In2Sb4Te9 in Cm, #8 by rev-vdW-DF2 → volume 32.3 Å³/atom